compound	case	method	remark	log10 of the equilibrium fractional coverage by the intact molecule at 250 °C, ignoring reactions
amorphous SiO2 with 4.1 OH per nm²	Mo(CO)6 adsorbed on a full inhibitor layer of 2,2,6,6-tetramethyl-3,5-heptanedione (enol) (bound by Hthd + OH* → C11H19O2* + H2O; 1.4 per nm²), less one molecule per cell,, 1.45 nm² cell, gas at 10 Pa	transition-state theory on rev-vdW-DF2//r2SCAN+rVV10	not checked against measurements; one patch of a glass that a learned potential made; the slab has a lower form; with estimated vibrations	-6.6